Formula	Case	Method	Remark	Lowest Zn 2p chemical shift from the mean zinc binding energy in the defect-free film (17 sites where the atom is zinc) [eV]	Zn 2p chemical shift with respect to the average Zn 2p binding energy in the defect-free film, highest of 17 sites where that atom is zinc [eV]	Average Zn 2p BE shift for the 12 sites with 3 O and 1 H nearest neighbors (vs. the Zn mean in the defect-free film) [eV]	Average Zn 2p BE shift for the 4 sites with 4 O and 1 H nearest neighbors (vs. the Zn mean in the defect-free film) [eV]
InGaZnO4 (amorphous)	nearest metal to an H on metal at an O vacancy holding one H (charge +1)	HSE06 ΔSCF on r²SCAN geometries	not checked against measurements; a learned potential made the glass; without the cell's charged background, about 0.2 eV higher per unit of positive charge; some sites aren't minima in HSE06; some sites include a lasting rearrangement of the glass	-0.24	1.17	0.37	0.12